First-principles data

| crystal | system | functional | remark | result |
|---|---|---|---|---|
| hydroxylated (0001) surface of hexagonal La2O3 with 10.0 OH groups per nm² | O atom (bonded to C, and to La of the surface; accepting an H bond from O) of intact adsorbed HCOOH, coverage 0.83 per nm² | r²SCAN ΔSCF on r²SCAN+rVV10 geometries | not checked against measurements; one of several forms of this termination; the surface is metastable, as it has a lower form; at best metastable, as a reacted form is lower; a bond of the surface opens | initial-state contribution to the O 1s core-level shift relative to O bonded to C in gas-phase HCOOH -2.37 eV |
| (101) surface of α-cristobalite SiO2 with a single-silanol density of 4.9 nm⁻² | O atom (in CrHO3; bonded to H and Cr; accepting an H bond from O, donating an H bond to O) of the adsorbed product of the step O-CrO2Cl* + H2O → O-CrO2(OH)* + HCl (earlier: CrO2Cl2 binds at O-H and loses Cl as HCl), coverage 0.61 per nm² | r²SCAN ΔSCF on r²SCAN+rVV10 geometries | its lab check passed, but had no case like this; the product may have lower forms | initial-state component of the O 1s binding energy shift with respect to the substrate line 0.63 eV |